Relaxed structures from a DFT study of SiH3CH3 adsorbed on Si-terminated PtSi(011) (axes b < a < c) precovered with 3.8 CH3 per nm²

They can include metastable forms and reference structures, such as a clean host or a free molecule. Learned potentials proposed many of the starting structures, and made any amorphous part.

A slab (C7H24Pt48Si49), relaxed in rev-vdW-DF2 with the first 48 atoms held:
128
Lattice="13.2958 0 0 -5.9615 11.8844 0 0 0 27.5" pbc="T T F"
Si 6.135 1.099 6
Si 12.101 1.52 6
Si 1.321 4.07 6
Si 7.286 4.491 6
Si -3.494 7.041 6
Si 2.472 7.462 6
Si 4.988 10.012 6
Si -2.342 10.433 6
Pt 3.877 0.831 6.859
Pt 8.06 2.352 6.859
Pt -0.938 3.802 6.859
Pt 3.245 5.323 6.859
Pt 7.544 6.773 6.859
Pt -1.569 8.294 6.859
Pt 2.729 9.744 6.859
Pt 6.912 11.265 6.859
Pt 10.164 0.376 7.21
Pt 1.167 1.826 7.21
Pt 5.35 3.347 7.21
Pt 9.648 4.797 7.21
Pt 0.535 6.318 7.21
Pt 4.834 7.768 7.21
Pt -4.279 9.289 7.21
Pt 0.019 10.739 7.21
Si 7.906 0.108 8.069
Si 10.422 2.658 8.069
Si 3.091 3.079 8.069
Si 5.607 5.629 8.069
Si -1.723 6.051 8.069
Si 0.793 8.601 8.069
Si 6.758 9.022 8.069
Si -4.021 11.572 8.069
Si 4.608 0.151 9.099
Si 7.124 2.701 9.099
Si -0.206 3.122 9.099
Si 2.31 5.672 9.099
Si 8.275 6.093 9.099
Si -2.505 8.643 9.099
Si 3.461 9.065 9.099
Si 5.977 11.615 9.099
Pt 0.567 0.984 9.958
Pt 4.866 2.433 9.958
Pt 9.049 3.955 9.958
Pt 0.051 5.405 9.958
Pt 4.234 6.926 9.958
Pt 8.533 8.376 9.958
Pt -0.58 9.897 9.958
Pt 3.719 11.347 9.958
Pt 6.943 0.473 10.266
Pt 11.184 1.958 10.27
Pt 2.128 3.441 10.267
Pt 6.372 4.93 10.27
Pt -2.689 6.413 10.265
Pt 1.548 7.903 10.254
Pt 5.793 9.386 10.263
Pt -3.266 10.874 10.258
Si 2.832 1.295 11.093
Si 8.942 1.644 11.081
Si -1.963 4.27 11.077
Si 4.13 4.611 11.075
Si 6.524 7.24 11.084
Si -0.691 7.584 11.111
Si 1.688 10.209 11.093
Si 7.791 10.556 11.115
Si -0.43 1.191 12.288
Si 5.521 1.617 12.3
Si 8.047 4.164 12.301
Si 0.705 4.573 12.287
Si 3.258 7.123 12.291
Si 9.201 7.548 12.3
Si -1.556 10.095 12.286
Si 4.389 10.533 12.303
Pt 0.915 6.881 13.013
Pt -3.907 9.853 13.012
Pt 3.569 0.384 13.149
Pt 10.511 0.954 13.055
Pt 1.545 2.391 13.099
Pt -1.249 3.366 13.149
Pt 5.7 3.927 13.067
Pt 10.033 5.357 13.066
Pt 5.224 8.335 13.062
Pt 0.405 11.31 13.096
Pt 7.83 1.875 13.164
Pt 3.018 4.835 13.156
Pt 7.236 6.343 13.167
Pt -1.786 7.813 13.217
Pt 2.428 9.3 13.152
Pt 6.688 10.799 13.216
Si 1.29 0.139 14.142
Si 3.811 2.692 14.128
Si 9.783 3.113 14.136
Si -0.992 5.662 14.127
Si 4.967 6.079 14.134
Si 7.485 8.648 14.127
Si 0.16 9.038 14.131
Si 2.667 11.61 14.129
C -0.571 5.408 15.948
C 4.145 2.42 15.964
C 9.43 3.314 15.986
H 0.176 4.606 16.041
C 4.572 6.305 15.972
C 7.824 8.462 15.972
H -1.704 10.905 16.05
C 2.981 11.331 15.968
H 5.028 1.777 16.089
H 4.218 7.332 16.15
H 8.633 7.738 16.143
H 3.918 10.771 16.106
H 8.45 2.892 16.247
H 9.432 4.381 16.254
H 3.787 5.608 16.296
H 3.279 1.929 16.434
H -0.158 6.336 16.369
H 8.122 9.436 16.388
H 2.151 10.755 16.405
H 9.029 0.411 16.49
H 4.334 3.381 16.465
H -1.47 5.125 16.516
H 6.916 8.117 16.489
H 10.211 2.797 16.566
H 5.478 6.128 16.573
H -2.328 7.972 16.752
C -2.006 10.725 17.093
H -3.085 10.932 17.168
H -0.152 8.692 17.515
Si -1.62 8.966 17.613
H -1.476 11.444 17.735
H -2.038 8.737 19.032

A slab (C7H24Pt48Si49), relaxed in rev-vdW-DF2 with the first 48 atoms held:
128
Lattice="13.2958 0 0 -5.9615 11.8844 0 0 0 27.5" pbc="T T F"
Si 6.135 1.099 6
Si 12.101 1.52 6
Si 1.321 4.07 6
Si 7.286 4.491 6
Si -3.494 7.041 6
Si 2.472 7.462 6
Si 4.988 10.012 6
Si -2.342 10.433 6
Pt 3.877 0.831 6.859
Pt 8.06 2.352 6.859
Pt -0.938 3.802 6.859
Pt 3.245 5.323 6.859
Pt 7.544 6.773 6.859
Pt -1.569 8.294 6.859
Pt 2.729 9.744 6.859
Pt 6.912 11.265 6.859
Pt 10.164 0.376 7.21
Pt 1.167 1.826 7.21
Pt 5.35 3.347 7.21
Pt 9.648 4.797 7.21
Pt 0.535 6.318 7.21
Pt 4.834 7.768 7.21
Pt -4.279 9.289 7.21
Pt 0.019 10.739 7.21
Si 7.906 0.108 8.069
Si 10.422 2.658 8.069
Si 3.091 3.079 8.069
Si 5.607 5.629 8.069
Si -1.723 6.051 8.069
Si 0.793 8.601 8.069
Si 6.758 9.022 8.069
Si -4.021 11.572 8.069
Si 4.608 0.151 9.099
Si 7.124 2.701 9.099
Si -0.206 3.122 9.099
Si 2.31 5.672 9.099
Si 8.275 6.093 9.099
Si -2.505 8.643 9.099
Si 3.461 9.065 9.099
Si 5.977 11.615 9.099
Pt 0.567 0.984 9.958
Pt 4.866 2.433 9.958
Pt 9.049 3.955 9.958
Pt 0.051 5.405 9.958
Pt 4.234 6.926 9.958
Pt 8.533 8.376 9.958
Pt -0.58 9.897 9.958
Pt 3.719 11.347 9.958
Pt 6.941 0.475 10.266
Pt 11.181 1.958 10.268
Pt 2.131 3.438 10.259
Pt 6.369 4.931 10.27
Pt -2.691 6.415 10.264
Pt 1.555 7.9 10.266
Pt 5.79 9.386 10.27
Pt -3.268 10.878 10.258
Si 2.843 1.296 11.12
Si 8.937 1.646 11.075
Si -1.967 4.271 11.075
Si 4.133 4.595 11.096
Si 6.513 7.242 11.086
Si -0.689 7.585 11.075
Si 1.706 10.212 11.083
Si 7.789 10.558 11.113
Si -0.459 1.198 12.275
Si 5.504 1.627 12.287
Si 8.024 4.165 12.3
Si 0.673 4.606 12.298
Si 3.223 7.137 12.295
Si 9.175 7.56 12.285
Si -1.577 10.111 12.3
Si 4.375 10.533 12.308
Pt 10.495 0.96 13.049
Pt 1.51 2.416 13.03
Pt -3.917 9.869 13.023
Pt 0.404 11.303 13.049
Pt 7.815 1.873 13.149
Pt 5.692 3.932 13.097
Pt 10.005 5.361 13.058
Pt 0.874 6.905 13.065
Pt 5.206 8.331 13.078
Pt 3.567 0.396 13.198
Pt -1.277 3.375 13.157
Pt 2.994 4.843 13.156
Pt 7.226 6.352 13.173
Pt -1.807 7.809 13.151
Pt 2.419 9.314 13.164
Pt 6.672 10.802 13.21
Si 1.284 0.144 14.13
Si 9.752 3.123 14.133
Si -1.034 5.67 14.132
Si 4.95 6.085 14.135
Si 7.474 8.656 14.128
Si 0.141 9.065 14.126
Si 2.654 11.617 14.134
Si 3.784 2.691 14.159
C 9.336 3.335 15.963
C -0.714 5.462 15.984
C 4.529 6.225 15.969
C 7.876 8.482 15.964
C -0.258 9.298 15.956
C 2.994 11.395 15.985
H -0.819 1.761 16.072
H 8.299 3.691 16.061
H 3.633 6.849 16.101
H 8.648 7.713 16.112
H -1.274 9.707 16.064
H 0.361 5.563 16.193
H 4.018 11.724 16.216
H -1.042 4.473 16.331
H 8.25 9.444 16.346
H 2.892 10.341 16.28
H 10.006 4.074 16.427
H 4.331 5.224 16.381
H 0.451 10.003 16.412
H 9.436 2.377 16.494
H -1.264 6.236 16.543
H 5.364 6.681 16.521
H 6.976 8.2 16.531
H -0.2 8.338 16.488
H 8.243 0.116 16.567
H 2.106 0.998 16.878
H 1.596 3.361 17.001
C -0.598 1.636 17.143
H 12.457 0.597 17.418
Si 1.207 2.011 17.512
H 12.035 2.301 17.716
H 1.446 1.984 18.988

A slab (C7H24Pt48Si49), relaxed in rev-vdW-DF2 with the first 48 atoms held:
128
Lattice="13.2958 0 0 -5.9615 11.8844 0 0 0 27.5" pbc="T T F"
Si 6.135 1.099 6
Si 12.101 1.52 6
Si 1.321 4.07 6
Si 7.286 4.491 6
Si -3.494 7.041 6
Si 2.472 7.462 6
Si 4.988 10.012 6
Si -2.342 10.433 6
Pt 3.877 0.831 6.859
Pt 8.06 2.352 6.859
Pt -0.938 3.802 6.859
Pt 3.245 5.323 6.859
Pt 7.544 6.773 6.859
Pt -1.569 8.294 6.859
Pt 2.729 9.744 6.859
Pt 6.912 11.265 6.859
Pt 10.164 0.376 7.21
Pt 1.167 1.826 7.21
Pt 5.35 3.347 7.21
Pt 9.648 4.797 7.21
Pt 0.535 6.318 7.21
Pt 4.834 7.768 7.21
Pt -4.279 9.289 7.21
Pt 0.019 10.739 7.21
Si 7.906 0.108 8.069
Si 10.422 2.658 8.069
Si 3.091 3.079 8.069
Si 5.607 5.629 8.069
Si -1.723 6.051 8.069
Si 0.793 8.601 8.069
Si 6.758 9.022 8.069
Si -4.021 11.572 8.069
Si 4.608 0.151 9.099
Si 7.124 2.701 9.099
Si -0.206 3.122 9.099
Si 2.31 5.672 9.099
Si 8.275 6.093 9.099
Si -2.505 8.643 9.099
Si 3.461 9.065 9.099
Si 5.977 11.615 9.099
Pt 0.567 0.984 9.958
Pt 4.866 2.433 9.958
Pt 9.049 3.955 9.958
Pt 0.051 5.405 9.958
Pt 4.234 6.926 9.958
Pt 8.533 8.376 9.958
Pt -0.58 9.897 9.958
Pt 3.719 11.347 9.958
Pt 6.944 0.471 10.254
Pt 11.177 1.959 10.269
Pt 2.129 3.443 10.253
Pt 6.365 4.934 10.267
Pt -2.691 6.421 10.269
Pt 1.552 7.9 10.266
Pt 5.792 9.39 10.277
Pt -3.267 10.871 10.264
Si 2.845 1.298 11.107
Si 8.943 1.628 11.089
Si -1.971 4.274 11.077
Si 4.128 4.6 11.092
Si 6.514 7.245 11.083
Si -0.693 7.59 11.086
Si 1.703 10.21 11.111
Si 7.788 10.56 11.087
Si -0.472 1.193 12.294
Si 5.475 1.656 12.282
Si 8.024 4.18 12.298
Si 0.664 4.62 12.293
Si 3.209 7.16 12.305
Si 9.168 7.574 12.3
Si -1.619 10.119 12.296
Si 4.356 10.545 12.29
Pt 1.499 2.414 13.011
Pt 0.356 11.331 12.997
Pt 10.495 0.966 13.104
Pt 7.793 1.885 13.14
Pt 5.684 3.949 13.095
Pt 2.984 4.85 13.148
Pt 10.011 5.372 13.064
Pt 0.869 6.918 13.073
Pt 5.193 8.34 13.073
Pt -3.95 9.886 13.061
Pt 3.546 0.421 13.206
Pt -1.276 3.379 13.159
Pt 7.216 6.354 13.165
Pt -1.814 7.826 13.169
Pt 2.409 9.332 13.218
Pt 6.665 10.795 13.17
Si 1.276 0.169 14.131
Si 3.771 2.702 14.141
Si 9.748 3.131 14.13
Si -1.032 5.684 14.138
Si 4.937 6.101 14.132
Si 7.461 8.65 14.139
Si 0.127 9.088 14.127
Si 2.622 11.62 14.11
C 0.963 0.445 15.97
C 9.323 3.312 15.959
C -0.66 5.414 15.971
C 4.496 6.218 15.962
H 8.926 7.936 16.002
C 7.909 8.354 15.95
C -0.238 9.396 15.953
H -1.19 9.938 16.05
H -0.073 0.773 16.136
H 8.573 4.107 16.085
H -0.105 4.474 16.112
H 3.519 6.711 16.076
H 4.412 9.572 16.117
H 1.652 1.218 16.34
H 8.913 2.37 16.35
H 4.438 5.205 16.387
H -0.047 6.24 16.361
H 7.214 7.645 16.422
H 0.566 10.008 16.389
H 10.225 3.572 16.533
H -1.599 5.364 16.543
H 5.246 6.802 16.514
H -0.313 8.448 16.506
H 7.886 9.301 16.51
H -4.824 11.402 16.536
H 10.951 0.576 16.874
C 4.487 9.737 17.204
H 2.694 11.869 17.351
H 5.503 9.464 17.523
Si 4.119 11.522 17.645
H 3.78 9.059 17.704
H 4.356 11.759 19.103

A slab (C7H24Pt48Si49), relaxed in rev-vdW-DF2 with the first 48 atoms held:
128
Lattice="13.2958 0 0 -5.9615 11.8844 0 0 0 27.5" pbc="T T F"
Si 6.135 1.099 6
Si 12.101 1.52 6
Si 1.321 4.07 6
Si 7.286 4.491 6
Si -3.494 7.041 6
Si 2.472 7.462 6
Si 4.988 10.012 6
Si -2.342 10.433 6
Pt 3.877 0.831 6.859
Pt 8.06 2.352 6.859
Pt -0.938 3.802 6.859
Pt 3.245 5.323 6.859
Pt 7.544 6.773 6.859
Pt -1.569 8.294 6.859
Pt 2.729 9.744 6.859
Pt 6.912 11.265 6.859
Pt 10.164 0.376 7.21
Pt 1.167 1.826 7.21
Pt 5.35 3.347 7.21
Pt 9.648 4.797 7.21
Pt 0.535 6.318 7.21
Pt 4.834 7.768 7.21
Pt -4.279 9.289 7.21
Pt 0.019 10.739 7.21
Si 7.906 0.108 8.069
Si 10.422 2.658 8.069
Si 3.091 3.079 8.069
Si 5.607 5.629 8.069
Si -1.723 6.051 8.069
Si 0.793 8.601 8.069
Si 6.758 9.022 8.069
Si -4.021 11.572 8.069
Si 4.608 0.151 9.099
Si 7.124 2.701 9.099
Si -0.206 3.122 9.099
Si 2.31 5.672 9.099
Si 8.275 6.093 9.099
Si -2.505 8.643 9.099
Si 3.461 9.065 9.099
Si 5.977 11.615 9.099
Pt 0.567 0.984 9.958
Pt 4.866 2.433 9.958
Pt 9.049 3.955 9.958
Pt 0.051 5.405 9.958
Pt 4.234 6.926 9.958
Pt 8.533 8.376 9.958
Pt -0.58 9.897 9.958
Pt 3.719 11.347 9.958
Pt 6.944 0.471 10.256
Pt 11.177 1.959 10.27
Pt 2.128 3.443 10.253
Pt 6.365 4.934 10.266
Pt -2.691 6.42 10.268
Pt 1.552 7.9 10.264
Pt 5.791 9.39 10.277
Pt -3.267 10.872 10.264
Si 2.845 1.298 11.108
Si 8.944 1.628 11.09
Si -1.97 4.273 11.078
Si 4.128 4.6 11.091
Si 6.513 7.246 11.083
Si -0.693 7.59 11.083
Si 1.703 10.211 11.111
Si 7.788 10.56 11.086
Si -0.471 1.193 12.294
Si 5.477 1.654 12.283
Si 8.024 4.179 12.297
Si 0.664 4.619 12.293
Si 3.208 7.16 12.305
Si 9.166 7.574 12.299
Si -1.62 10.12 12.296
Si 4.357 10.548 12.29
Pt 1.5 2.413 13.012
Pt 0.355 11.328 13.003
Pt 10.497 0.967 13.107
Pt 7.794 1.883 13.141
Pt 5.684 3.948 13.094
Pt 2.983 4.85 13.147
Pt 10.011 5.373 13.06
Pt 0.867 6.919 13.069
Pt 5.192 8.341 13.074
Pt -3.951 9.886 13.062
Pt 3.547 0.42 13.208
Pt -1.274 3.38 13.161
Pt 7.215 6.354 13.165
Pt -1.815 7.827 13.164
Pt 2.41 9.333 13.216
Pt 6.665 10.795 13.169
Si 1.277 0.168 14.132
Si 3.773 2.703 14.141
Si 9.746 3.135 14.129
Si -1.038 5.682 14.136
Si 4.937 6.101 14.131
Si 7.459 8.65 14.139
Si 0.13 9.084 14.127
Si 2.624 11.62 14.114
C 9.299 3.343 15.949
C 0.962 0.44 15.971
H 8.396 3.966 16.029
C -0.684 5.442 15.981
C 4.496 6.214 15.961
H 8.923 7.968 16.016
C 7.898 8.362 15.954
C -0.208 9.344 15.964
H -0.084 0.736 16.141
H 3.525 6.718 16.078
H 4.364 9.54 16.136
H -1.205 9.787 16.105
H 0.375 5.656 16.188
H 1.627 1.237 16.336
H -0.897 4.409 16.293
H 9.098 2.364 16.407
H 4.427 5.2 16.382
H 7.215 7.636 16.418
H 0.547 10.027 16.382
H 10.119 3.836 16.493
H 5.252 6.787 16.517
H -0.162 8.384 16.5
H 7.846 9.308 16.514
H -4.792 11.404 16.537
H -1.311 6.129 16.571
H 10.946 0.53 16.907
C 4.44 9.698 17.223
H 2.681 11.857 17.382
H 5.452 9.406 17.542
H 3.722 9.028 17.719
Si 4.101 11.485 17.674
H 4.343 11.712 19.133

A slab (C7H24Pt48Si49), relaxed in rev-vdW-DF2 with the first 48 atoms held:
128
Lattice="13.2958 0 0 -5.9615 11.8844 0 0 0 27.5" pbc="T T F"
Si 6.135 1.099 6
Si 12.101 1.52 6
Si 1.321 4.07 6
Si 7.286 4.491 6
Si -3.494 7.041 6
Si 2.472 7.462 6
Si 4.988 10.012 6
Si -2.342 10.433 6
Pt 3.877 0.831 6.859
Pt 8.06 2.352 6.859
Pt -0.938 3.802 6.859
Pt 3.245 5.323 6.859
Pt 7.544 6.773 6.859
Pt -1.569 8.294 6.859
Pt 2.729 9.744 6.859
Pt 6.912 11.265 6.859
Pt 10.164 0.376 7.21
Pt 1.167 1.826 7.21
Pt 5.35 3.347 7.21
Pt 9.648 4.797 7.21
Pt 0.535 6.318 7.21
Pt 4.834 7.768 7.21
Pt -4.279 9.289 7.21
Pt 0.019 10.739 7.21
Si 7.906 0.108 8.069
Si 10.422 2.658 8.069
Si 3.091 3.079 8.069
Si 5.607 5.629 8.069
Si -1.723 6.051 8.069
Si 0.793 8.601 8.069
Si 6.758 9.022 8.069
Si -4.021 11.572 8.069
Si 4.608 0.151 9.099
Si 7.124 2.701 9.099
Si -0.206 3.122 9.099
Si 2.31 5.672 9.099
Si 8.275 6.093 9.099
Si -2.505 8.643 9.099
Si 3.461 9.065 9.099
Si 5.977 11.615 9.099
Pt 0.567 0.984 9.958
Pt 4.866 2.433 9.958
Pt 9.049 3.955 9.958
Pt 0.051 5.405 9.958
Pt 4.234 6.926 9.958
Pt 8.533 8.376 9.958
Pt -0.58 9.897 9.958
Pt 3.719 11.347 9.958
Pt 6.938 0.477 10.267
Pt 11.18 1.96 10.269
Pt 2.128 3.442 10.27
Pt 6.371 4.928 10.266
Pt -2.692 6.418 10.264
Pt 1.542 7.905 10.255
Pt 5.8 9.382 10.254
Pt -3.259 10.874 10.274
Si 2.851 1.298 11.084
Si 8.934 1.647 11.083
Si -1.966 4.274 11.08
Si 4.129 4.613 11.08
Si 6.525 7.236 11.114
Si -0.698 7.589 11.111
Si 1.679 10.214 11.088
Si 7.803 10.538 11.093
Si -0.452 1.197 12.297
Si 5.506 1.628 12.3
Si 8.034 4.185 12.305
Si 0.697 4.577 12.289
Si 3.232 7.124 12.282
Si 9.191 7.58 12.298
Si -1.587 10.113 12.292
Si 4.348 10.552 12.29
Pt 0.897 6.883 13.013
Pt 5.19 8.346 13.015
Pt 10.495 0.967 13.067
Pt 1.536 2.386 13.067
Pt 5.695 3.939 13.069
Pt 10.023 5.373 13.054
Pt 2.401 9.306 13.148
Pt -3.925 9.881 13.096
Pt 6.663 10.78 13.149
Pt 0.386 11.32 13.096
Pt 3.563 0.406 13.166
Pt 7.815 1.89 13.165
Pt -1.263 3.376 13.16
Pt 3.014 4.836 13.164
Pt 7.243 6.363 13.216
Pt -1.803 7.834 13.211
Si 1.281 0.153 14.129
Si 3.799 2.7 14.141
Si 9.762 3.129 14.134
Si -1.01 5.681 14.125
Si 4.965 6.101 14.127
Si 7.472 8.641 14.148
Si 0.138 9.05 14.131
Si 2.642 11.62 14.128
C 0.789 0.328 15.944
H -0.22 0.765 16.004
C 4.183 2.464 15.973
C 9.393 3.355 15.976
C -0.615 5.436 15.952
C 4.617 6.393 15.958
C 2.975 11.31 15.959
H 5.218 2.105 16.086
H 8.98 4.361 16.147
H 0.084 4.595 16.073
H 3.572 6.705 16.102
H 3.847 10.649 16.073
H -1.659 10.973 16.098
H 8.661 2.614 16.328
H 5.283 7.186 16.329
H 3.51 1.725 16.428
H -0.153 6.347 16.359
H 2.099 10.826 16.418
H -5.186 11.222 16.425
H 9.144 0.371 16.482
H 1.486 0.987 16.481
H 4.075 3.42 16.506
H -1.537 5.224 16.514
H 4.802 5.476 16.538
H 10.321 3.246 16.558
H -2.608 8.159 16.741
C -1.804 10.8 17.176
H -0.293 8.477 17.389
H -2.791 11.195 17.457
Si -1.689 8.974 17.592
H -1.04 11.374 17.722
H -2.047 8.748 19.027
